| Formula | Symmetry | Method | Formation energy [eV per atom] |
|---|---|---|---|
| MgGe2HfO5 | P3m1 | rVV10 | -2.11 |